At the r2SCAN+rVV10 level, CuFeBr4 (P-42c) shows a magnetic moment per atom of 0.00 Bohr magnetons per atom.
At the r2SCAN+U level, rhombohedral Cl$_6$CrInK$_2$ (R$\bar{3}$m, #166) shows a magnetic moment per atom of 0.00 Bohr magnetons per atom.
At the PBE0 level, orthorhombic F$_2$KO$_2$P (Pnma, #62) shows a magnetic moment per atom of 0.00 Bohr magnetons per atom.
At the DFT-HSE06 level, rhombohedral Cl$_7$LuTlY (R3, #146) shows a magnetic moment per atom of 0.00 Bohr magnetons per atom.